Calculated properties

We ran PET-OMat-S (machine-learned potential) on Co₄RuSi₅ in P4/mmm and found that its B0 is 210 GPa.
When the (101) facet of Sn₄SbAs₂ in I4̄2m (15.7 Å thick layer) is calculated with r²SCAN+D3(BJ), the density of states N(E) averaged over approximately EF ± 0.2 eV is 0.360 states/eV per atom.